{"compound": "HfCrAl", "space_group": "#38", "method": "r2SCAN", "computed Eg^SOC [eV]": 0.00}